DFT results

RbVF6 (R-3m)
functional: LDA
remark: doubtful
electron band mass: 4.50 m0

KNa2BiBr6 (R3)
functional: PBEsol
electron band mass: 1.26 m0

LiAsCO (Cmcm, No. 63)
functional: TM
electron band mass: 0.88 m0

K2Au2I3Cl (Cm, No. 8)
functional: HSE06
electron band mass: 0.53 m0

MgCdO2 (I-42d)
functional: MVS
electron band mass: 0.29 m0

SrAlSiO4F (C2/c, No. 15)
functional: PBEsol
electron band mass: 0.43 m0

AgIn5S4Se4 (P-42m, No. 111)
functional: PBEsol
remark: doubtful: the gap is so narrow that the bands may be inverted
electron band mass: 0.10 m0

AlGa2PSb2 (I-4m2, No. 119)
functional: PBEsol
electron band mass: 0.19 m0

MgBe2Te3 (Cc, No. 9)
functional: r2SCAN
electron band mass: 0.36 m0

Cu2InBSe4 (I-4, No. 82)
functional: LDA
electron band mass: 0.08 m0

Al5P2AsBi2 (C2, No. 5)
functional: HSE06
remark: doubtful
electron band mass: 0.30 m0

La3Si2N3O4 (I-4m2, No. 119)
functional: r2SCAN+D3(BJ)-ATM
electron band mass: 0.51 m0

MgZnGeO4 (Imma, No. 74)
functional: AK13
electron band mass: 0.36 m0

Ti2Ni2GeSi (R3m, No. 160)
functional: TM
electron band mass: 0.86 m0

Y2InSbO7 (Ama2, No. 40)
functional: PBEsol
electron band mass: 0.36 m0

CaPbTeBr2 (P2/m)
functional: optB88-vdW
electron band mass: 0.34 m0

SrZrF6 (Fm-3m)
functional: r2SCAN+SOC
remark: doubtful
electron band mass: 3.55 m0

BaAg2SiTe2SSe (Cm, No. 8)
functional: HLE16
electron band mass: 0.27 m0

ScBrI2 (P21/m)
functional: PBEsol
electron band mass: 0.90 m0

Y2ScAu3O6 (C2/m, No. 12)
functional: r2SCAN
remark: doubtful
electron band mass: 0.43 m0

LaYGeMoO8 (I-4)
functional: PBEsol
remark: doubtful
electron band mass: 2.60 m0

CdBeZn2S4 (R3m, No. 160)
functional: HSE06
electron band mass: 0.23 m0

Sn2PtS6 (P-31m, No. 162)
functional: OFR2
electron band mass: 0.71 m0

InAl4Sb5 (Cm)
functional: PBEsol
remark: doubtful
electron band mass: 0.21 m0

BeCuGaS3 (Cm, No. 8)
functional: r2SCAN
electron band mass: 0.27 m0

InGa2TeSSe (Cm, No. 8)
functional: rVV10
electron band mass: 0.18 m0

BaAlGaO4 (P1)
functional: vdW-DF3-opt2
electron band mass: 0.40 m0

YTlSe2 (P63/mmc, No. 194)
functional: TASK
electron band mass: 0.45 m0

Ca2AgAlTe4 (I-42m, No. 121)
functional: MVS
remark: doubtful
electron band mass: 0.28 m0

ZrSn2S6 (R-3, No. 148)
functional: optB88-vdW
electron band mass: 0.52 m0

barium antimonate (BaSb2O6) (Pbam, No. 55)
functional: LAK
electron band mass: 0.30 m0

GaAlSSe2 (Cc, No. 9)
functional: r2SCAN
electron band mass: 0.27 m0